{"formula": "amorphous In-Ga-Zn oxide (In:Ga:Zn = 2:1:1)", "case": "Zn atom (bonded to 4 O; 3.72 Å from the defect) at an O vacancy holding one H (charge -1; as H on metal; the missing O was bonded to 1 Ga and 2 Zn; nearest metals Zn at 1.6 Å, Ga at 1.6 Å, Zn at 2.6 Å, Zn at 2.7 Å and Zn at 3.4 Å)", "xc": "r2SCAN", "remark": "not checked against measurements; a learned potential made the glass; it may ionize in a larger cell; metals trap two of the electrons, and in HSE06 such forms are almost never as stable as charge +1; without the cell's charged background, about 0.2 eV higher per unit of positive charge; with the core hole its sign may differ", "initial-state Zn 1s binding-energy shift (relative to its element's mean in the defect-free film) [eV]": 0.00, "initial-state Zn 1s binding-energy shift (relative to the same atom without the defect) [eV]": -0.16}
{"formula": "clean (100) surface of MgO", "case": "C atom (in C5HF6O2; bonded to 3 F and C; one of 2 alike) of reacted hexafluoroacetylacetone (enol) (split into C5HF6O2 (on Mg) and H (on O)), coverage 0.71 per nm²", "xc": "r²SCAN ΔSCF on r²SCAN+rVV10 geometries", "remark": "not checked against measurements; other products may be lower; less sure, as electrons probably drifted into a level that the hole pulls down", "core-level C 1s binding-energy shift (relative to C bonded to 3 F and C in gaseous Hhfac, a mean over 2 such atoms) [eV]": -1.75, "final-state (screening) part of the C 1s shift (relative to C bonded to 3 F and C in gaseous Hhfac, a mean over 2 such atoms) [eV]": -1.13}
{"formula": "the reaction SiH3Cl* → SiH3* + Cl* on Si-terminated NbSi2(10-12) precovered with 7.8 CH3 per nm²", "case": "1.53 nm² cell", "xc": "RPBE//rev-vdW-DF2", "remark": "not checked against measurements; the surface itself rearranges; the layer rearranges into a higher form than its reference, and a lower one may exist; may include a further rebuilding of the surface", "reaction energy (each species adsorbed separately) [eV]": -0.23}
{"formula": "water-solvated [Cu(C8H4O4)(H2O)5] complex", "case": "octahedral, doublet, ligand bound by 1 carboxyl O; ligand, in any protonation state: phthalate", "xc": "ωB97M-V/SMD//B3LYP-D4 with no outer waters", "HOMO energy [eV]": -9.136, "LUMO energy (may be a diffuse state) [eV]": -0.662, "continuum solvation energy [kJ/mol]": -228.4, "dipole moment [D]": 17.88}
{"formula": "W(CO)6 on Ge(100)-(2×1) where every dimer carries one OH on one atom and one H on the other, the OH always on the same side of the row", "case": "coverage 0.78 per nm², intact", "xc": "HSE06-D3//r²SCAN+rVV10", "remark": "not checked against measurements", "adsorption energy (negative if bound) [eV]": -0.67}
{"formula": "β-Ga2O3", "sg": "C2/m", "case": "complex of C at the O position and Ti at the Ga position, charge 0, spin 1/2, on the Ga site with 6 O at a mean 2.00 Å and the O site with 3 Ga at a mean 1.87 Å, about Cs symmetry, nucleus: Ga with 3 O at 1.86 to 1.89 Å and 1 C at 1.89 Å, 1.89 Å from the atom with the most spin, mean of 2 alike", "xc": "r²SCAN on HSE06 geometries", "remark": "this charge is never the stable one", "quadrupole coupling eQVzz/h of ⁶⁹Ga [MHz]": -30.9, "net spin on the atom (in its Voronoi cell) [electrons]": 0.005}
{"formula": "BF3/m-HfO2(001) (clean surface)", "case": "coverage 0.95 per nm², reacted: split into BF2 (on Hf and O) and F (on Hf), 1 B-F bond opened", "xc": "r²SCAN+rVV10", "remark": "not checked against measurements; the surface is metastable, as it has a lower form; other products may be lower", "reactive adsorption energy from the gas (negative if exothermic) [eV]": -4.38}
{"formula": "hexagonal La2O3", "case": "complex of N at the O position and a missing La atom, charge +2, at a 4-fold site of O, C1 symmetry, local vibrational mode: the 2nd highest of 3, mainly a stretch of O-N", "xc": "HSE06 at r²SCAN's lattice", "remark": "its lab check passed, but had no case like this", "harmonic wavenumber [cm-1]": 1303}